Calculated properties

formula, case, theory, remark, result
gas-phase abstraction reaction between Ru(CH2CHCHCH2)(PhEt) and Br yielding Ru(cyclo[C(CHCH3)CHCHCHCHCH])(CH2CHCHCH2) plus HBr, PhEt: ethylbenzene, transition-state theory with Eckart tunneling on PBE0-D3(BJ)//ωB97X-D3(BJ), not checked against measurements; the pair may be trapped as a complex, "log10 k at 100 °C (high-pressure limit, k in cm³ molecule⁻¹ s⁻¹) -9.6; log10 k at 200 °C (high-pressure limit, k in cm³ molecule⁻¹ s⁻¹) -9.5; log10 k at 300 °C (high-pressure limit, k in cm³ molecule⁻¹ s⁻¹) -9.6; log10 k at 400 °C (high-pressure limit, k in cm³ molecule⁻¹ s⁻¹) -9.7"
gas-phase oxidative-addition pathway from PtCl2(CO)2 + GeH4 to PtH(GeH3)Cl2(CO)2, -, transition-state theory with Eckart tunneling on ωB97M-V//ωB97X-D3(BJ), this method missed its lab check on rates; may be far slower at low pressure, "log10 k at 100 °C (high-pressure limit, k in cm³ molecule⁻¹ s⁻¹) -23.6; log10 k at 200 °C (high-pressure limit, k in cm³ molecule⁻¹ s⁻¹) -21.3; log10 k at 300 °C (high-pressure limit, k in cm³ molecule⁻¹ s⁻¹) -19.8; log10 k at 400 °C (high-pressure limit, k in cm³ molecule⁻¹ s⁻¹) -18.7"
gas-phase abstraction pathway from AlCl3 + GeH3 to AlCl2 + GeH3Cl, -, transition-state theory with Eckart tunneling on r²SCAN-D4//ωB97X-D3(BJ), -, "log10 k at 100 °C (high-pressure limit, k in cm³ molecule⁻¹ s⁻¹) -19.8; log10 k at 200 °C (high-pressure limit, k in cm³ molecule⁻¹ s⁻¹) -18.1; log10 k at 300 °C (high-pressure limit, k in cm³ molecule⁻¹ s⁻¹) -17.1; log10 k at 400 °C (high-pressure limit, k in cm³ molecule⁻¹ s⁻¹) -16.4"
gas-phase reaction BCl3 + CH3SH → BCl2SCH3 + HCl, -, transition-state theory with Eckart tunneling on ωB97M-V//ωB97X-D3(BJ), this method missed its lab check on rates, "log10 k at 100 °C (high-pressure limit, k in cm³ molecule⁻¹ s⁻¹) -23.7; log10 k at 200 °C (high-pressure limit, k in cm³ molecule⁻¹ s⁻¹) -21.6; log10 k at 300 °C (high-pressure limit, k in cm³ molecule⁻¹ s⁻¹) -20.2; log10 k at 400 °C (high-pressure limit, k in cm³ molecule⁻¹ s⁻¹) -19.2"
homogeneous gas reaction in which Al(CH3)2Cl and BBr3 swap ligands to yield Al(CH3)BrCl and BBr2CH3, -, transition-state theory with Eckart tunneling on PBE0-D3(BJ)//ωB97X-D3(BJ), not checked against measurements, "log10 k at 100 °C (high-pressure limit, k in cm³ molecule⁻¹ s⁻¹) -16.6; log10 k at 200 °C (high-pressure limit, k in cm³ molecule⁻¹ s⁻¹) -16.3; log10 k at 300 °C (high-pressure limit, k in cm³ molecule⁻¹ s⁻¹) -16.1; log10 k at 400 °C (high-pressure limit, k in cm³ molecule⁻¹ s⁻¹) -15.9"
gas-phase reaction Ta(CH3O)3F2 + CH3OH → Ta(CH3O)4F + HF, -, transition-state theory with Eckart tunneling on r²SCAN-D4//ωB97X-D3(BJ), the same calculation in ωB97M-V missed its lab check on rates; a lower saddle may exist, "log10 k at 100 °C (high-pressure limit, k in cm³ molecule⁻¹ s⁻¹) -15.7; log10 k at 200 °C (high-pressure limit, k in cm³ molecule⁻¹ s⁻¹) -15.4; log10 k at 300 °C (high-pressure limit, k in cm³ molecule⁻¹ s⁻¹) -15.3; log10 k at 400 °C (high-pressure limit, k in cm³ molecule⁻¹ s⁻¹) -15.2"
the gas-phase abstraction In(CH3)3 + NH2 → In(CH2)(CH3)2 + NH3, -, transition-state theory with Eckart tunneling on CCSD(T)//ωB97X-D3(BJ), "this method's rates of abstraction were about tenfold off measurements; its basis overbinds saddles with such heavy atoms, so the barrier is probably too low", "log10 k at 100 °C (high-pressure limit, k in cm³ molecule⁻¹ s⁻¹) -15.9; log10 k at 200 °C (high-pressure limit, k in cm³ molecule⁻¹ s⁻¹) -15.5; log10 k at 300 °C (high-pressure limit, k in cm³ molecule⁻¹ s⁻¹) -15.1; log10 k at 400 °C (high-pressure limit, k in cm³ molecule⁻¹ s⁻¹) -14.9"
the gas-phase reaction Hf(CH3O)(MeCp)2(CH3) + HOSiH2OSiH2OH → Hf(OSiH2OSiH2OH)(MeCp)2(CH3) + CH3OH, path: proton relay through the neighboring OH; second reactant: a molecular model of a pair of neighbouring silanols; surface modeled: silica, transition-state theory with Eckart tunneling on PBE0-D3(BJ)//ωB97X-D3(BJ), "not checked against measurements; the direct proton transfer may be lower; overstated, as the saddle lies below the reactants", "log10 k at 100 °C (high-pressure limit, k in cm³ molecule⁻¹ s⁻¹) -18.1; log10 k at 200 °C (high-pressure limit, k in cm³ molecule⁻¹ s⁻¹) -18.3; log10 k at 300 °C (high-pressure limit, k in cm³ molecule⁻¹ s⁻¹) -18.3; log10 k at 400 °C (high-pressure limit, k in cm³ molecule⁻¹ s⁻¹) -18.4"
homogeneous gas reaction in which MoHCl3 and SiH4 swap ligands to yield MoH2Cl2 and SiH3Cl, -, transition-state theory with Eckart tunneling on PBE0-D3(BJ)//ωB97X-D3(BJ), not checked against measurements, "log10 k at 100 °C (high-pressure limit, k in cm³ molecule⁻¹ s⁻¹) -24.4; log10 k at 200 °C (high-pressure limit, k in cm³ molecule⁻¹ s⁻¹) -22.0; log10 k at 300 °C (high-pressure limit, k in cm³ molecule⁻¹ s⁻¹) -20.4; log10 k at 400 °C (high-pressure limit, k in cm³ molecule⁻¹ s⁻¹) -19.2"
the gas-phase ligand exchange MoO2(acac)2 + SiH(CH3)3 → MoH(O)2(acac) + Si(CH3)3(OC(CH3)(CHC(CH3)(O))), acac: acetylacetonate, transition-state theory with Eckart tunneling on PBE0-D3(BJ)//ωB97X-D3(BJ), "not checked against measurements; part of the path wasn't followed, so the barrier may be higher", "log10 k at 100 °C (high-pressure limit, k in cm³ molecule⁻¹ s⁻¹) -33.9; log10 k at 200 °C (high-pressure limit, k in cm³ molecule⁻¹ s⁻¹) -30.1; log10 k at 300 °C (high-pressure limit, k in cm³ molecule⁻¹ s⁻¹) -27.5; log10 k at 400 °C (high-pressure limit, k in cm³ molecule⁻¹ s⁻¹) -25.8"
gas-phase ligand exchange PtH(CH3)2Cp + BH3 → PtH2(CH3)Cp + BH2CH3, -, transition-state theory with Eckart tunneling on PW6B95-D3(BJ)//ωB97X-D3(BJ), not checked against measurements; a lower saddle may exist, "log10 k at 100 °C (high-pressure limit, k in cm³ molecule⁻¹ s⁻¹) -22.4; log10 k at 200 °C (high-pressure limit, k in cm³ molecule⁻¹ s⁻¹) -20.6; log10 k at 300 °C (high-pressure limit, k in cm³ molecule⁻¹ s⁻¹) -19.4; log10 k at 400 °C (high-pressure limit, k in cm³ molecule⁻¹ s⁻¹) -18.5"
gas-phase protolysis Ru(EtCp)(dmpd) + HI → Ru(dmpd)I + EtCpH, "EtCpH: 1-ethylcyclopentadiene, dmpd: 2,4-dimethylpentadienyl", transition-state theory with Eckart tunneling on ωB97M-V//ωB97X-D3(BJ), this method missed its lab check on rates; a structure keeps a stray imaginary mode; a lower saddle may exist, "log10 k at 100 °C (high-pressure limit, k in cm³ molecule⁻¹ s⁻¹) -36.7; log10 k at 200 °C (high-pressure limit, k in cm³ molecule⁻¹ s⁻¹) -31.7; log10 k at 300 °C (high-pressure limit, k in cm³ molecule⁻¹ s⁻¹) -28.5; log10 k at 400 °C (high-pressure limit, k in cm³ molecule⁻¹ s⁻¹) -26.2"
addition reaction MoO2Cl2 + GeH4 → Mo(GeH3O)(OH)Cl2 in the gas phase, -, transition-state theory with Eckart tunneling on CCSD(T)//ωB97X-D3(BJ), "not checked against measurements; needs a change of spin, so may be far slower; may be far slower at low pressure; a path in another spin may be far faster; its basis overbinds saddles with such heavy atoms, so the barrier is probably too low", log10 of the high-pressure-limit rate constant (cm³ molecule⁻¹ s⁻¹) for the singlet pathway at 100 °C -36.3; log10 of the high-pressure-limit rate constant (cm³ molecule⁻¹ s⁻¹) for the singlet pathway at 200 °C -31.5; log10 of the high-pressure-limit rate constant (cm³ molecule⁻¹ s⁻¹) for the singlet pathway at 300 °C -28.3; log10 of the high-pressure-limit rate constant (cm³ molecule⁻¹ s⁻¹) for the singlet pathway at 400 °C -26.0
homogeneous gas reaction in which SiHCl3 and In(CH3)3 swap ligands to yield SiHCl2CH3 and In(CH3)2Cl, -, transition-state theory with Eckart tunneling on CCSD(T)//ωB97X-D3(BJ), "not checked against measurements; its basis overbinds saddles with such heavy atoms, so the barrier is probably too low", "log10 k at 100 °C (high-pressure limit, k in cm³ molecule⁻¹ s⁻¹) -26.9; log10 k at 200 °C (high-pressure limit, k in cm³ molecule⁻¹ s⁻¹) -24.6; log10 k at 300 °C (high-pressure limit, k in cm³ molecule⁻¹ s⁻¹) -23.0; log10 k at 400 °C (high-pressure limit, k in cm³ molecule⁻¹ s⁻¹) -21.9"
addition reaction MoOCl4 + H2S → Mo(OH)(SH)Cl4 in the gas phase, -, transition-state theory with Eckart tunneling on r²SCAN-D4//ωB97X-D3(BJ), not checked against measurements; may be far slower at low pressure, "log10 k at 100 °C (high-pressure limit, k in cm³ molecule⁻¹ s⁻¹) -28.2; log10 k at 200 °C (high-pressure limit, k in cm³ molecule⁻¹ s⁻¹) -25.1; log10 k at 300 °C (high-pressure limit, k in cm³ molecule⁻¹ s⁻¹) -23.1; log10 k at 400 °C (high-pressure limit, k in cm³ molecule⁻¹ s⁻¹) -21.6"
the gas-phase abstraction B(CH3)3 + Cl → B(CH2)(CH3)2 + HCl, -, transition-state theory with Eckart tunneling on PW6B95-D3(BJ)//ωB97X-D3(BJ), "a lower saddle may exist; overstated, as the saddle lies below the reactants", "log10 k at 100 °C (high-pressure limit, k in cm³ molecule⁻¹ s⁻¹) -9.3; log10 k at 200 °C (high-pressure limit, k in cm³ molecule⁻¹ s⁻¹) -9.4; log10 k at 300 °C (high-pressure limit, k in cm³ molecule⁻¹ s⁻¹) -9.5; log10 k at 400 °C (high-pressure limit, k in cm³ molecule⁻¹ s⁻¹) -9.6"
gas-phase protolysis NiCp2 + PH3 → Ni(PH2)Cp + CpH, -, transition-state theory with Eckart tunneling on r²SCAN-D4//ωB97X-D3(BJ), the same calculation in ωB97M-V missed its lab check on rates, "log10 k at 100 °C (high-pressure limit, k in cm³ molecule⁻¹ s⁻¹) -27.1; log10 k at 200 °C (high-pressure limit, k in cm³ molecule⁻¹ s⁻¹) -23.9; log10 k at 300 °C (high-pressure limit, k in cm³ molecule⁻¹ s⁻¹) -21.9; log10 k at 400 °C (high-pressure limit, k in cm³ molecule⁻¹ s⁻¹) -20.4"
gas-phase silylation WH2Cp2 + SiHCl3 → WH(SiCl3)Cp2 + H2, -, transition-state theory with Eckart tunneling on PW6B95-D3(BJ)//ωB97X-D3(BJ), not checked against measurements, "log10 k at 100 °C (high-pressure limit, k in cm³ molecule⁻¹ s⁻¹) -34.7; log10 k at 200 °C (high-pressure limit, k in cm³ molecule⁻¹ s⁻¹) -30.4; log10 k at 300 °C (high-pressure limit, k in cm³ molecule⁻¹ s⁻¹) -27.5; log10 k at 400 °C (high-pressure limit, k in cm³ molecule⁻¹ s⁻¹) -25.5"
the gas-phase abstraction Ti(CH3)2Cp2 + H → Ti(CH2)(CH3)Cp2 + H2, -, transition-state theory with Eckart tunneling on PW6B95-D3(BJ)//ωB97X-D3(BJ), not checked against measurements, "log10 k at 100 °C (high-pressure limit, k in cm³ molecule⁻¹ s⁻¹) -12.3; log10 k at 200 °C (high-pressure limit, k in cm³ molecule⁻¹ s⁻¹) -11.9; log10 k at 300 °C (high-pressure limit, k in cm³ molecule⁻¹ s⁻¹) -11.7; log10 k at 400 °C (high-pressure limit, k in cm³ molecule⁻¹ s⁻¹) -11.5"
abstraction Ta(CH3)3Cl2(g) + H(g) → Ta(CH2)(CH3)2Cl2(g) + H2(g), -, transition-state theory with Eckart tunneling on PW6B95-D3(BJ)//ωB97X-D3(BJ), not checked against measurements, "log10 k at 100 °C (high-pressure limit, k in cm³ molecule⁻¹ s⁻¹) -12.6; log10 k at 200 °C (high-pressure limit, k in cm³ molecule⁻¹ s⁻¹) -12.1; log10 k at 300 °C (high-pressure limit, k in cm³ molecule⁻¹ s⁻¹) -11.7; log10 k at 400 °C (high-pressure limit, k in cm³ molecule⁻¹ s⁻¹) -11.4"
the gas-phase protolysis WCl5 + CH3C(O)OH → W(CH3C(O)O)Cl4 + HCl, -, transition-state theory with Eckart tunneling on PW6B95-D3(BJ)//ωB97X-D3(BJ), "the same calculation in ωB97M-V missed its lab check on rates; part of the path wasn't followed, so the barrier may be higher; overstated, as the saddle lies below the reactants; strong spin-orbit coupling is left out", "log10 k at 100 °C (high-pressure limit, k in cm³ molecule⁻¹ s⁻¹) -14.3; log10 k at 200 °C (high-pressure limit, k in cm³ molecule⁻¹ s⁻¹) -14.2; log10 k at 300 °C (high-pressure limit, k in cm³ molecule⁻¹ s⁻¹) -14.1; log10 k at 400 °C (high-pressure limit, k in cm³ molecule⁻¹ s⁻¹) -14.0"
reaction YCl3(g) + Si2Cl6(g) → Y(SiCl3)Cl2(g) + SiCl4(g), -, transition-state theory with Eckart tunneling on PBE0-D3(BJ)//ωB97X-D3(BJ), not checked against measurements, "log10 k at 100 °C (high-pressure limit, k in cm³ molecule⁻¹ s⁻¹) -23.2; log10 k at 200 °C (high-pressure limit, k in cm³ molecule⁻¹ s⁻¹) -21.5; log10 k at 300 °C (high-pressure limit, k in cm³ molecule⁻¹ s⁻¹) -20.4; log10 k at 400 °C (high-pressure limit, k in cm³ molecule⁻¹ s⁻¹) -19.6"
gas-phase protolysis Ru(MeCp)2 + HCOOH → Ru(HCOO)(MeCp) + MeCpH, MeCpH: 1-methylcyclopentadiene, transition-state theory with Eckart tunneling on PBE0-D3(BJ)//ωB97X-D3(BJ), the same calculation in ωB97M-V missed its lab check on rates, "log10 k at 100 °C (high-pressure limit, k in cm³ molecule⁻¹ s⁻¹) -38.3; log10 k at 200 °C (high-pressure limit, k in cm³ molecule⁻¹ s⁻¹) -33.1; log10 k at 300 °C (high-pressure limit, k in cm³ molecule⁻¹ s⁻¹) -29.8; log10 k at 400 °C (high-pressure limit, k in cm³ molecule⁻¹ s⁻¹) -27.4"
the gas-phase protolysis SiCl(CH3)3 + CH3C(O)OH → Si(CH3)3(OC(CH3)(O)) + HCl, -, transition-state theory with Eckart tunneling on CCSD(T)//ωB97X-D3(BJ), the same calculation in ωB97M-V missed its lab check on rates, "log10 k at 100 °C (high-pressure limit, k in cm³ molecule⁻¹ s⁻¹) -28.8; log10 k at 200 °C (high-pressure limit, k in cm³ molecule⁻¹ s⁻¹) -25.9; log10 k at 300 °C (high-pressure limit, k in cm³ molecule⁻¹ s⁻¹) -24.1; log10 k at 400 °C (high-pressure limit, k in cm³ molecule⁻¹ s⁻¹) -22.8"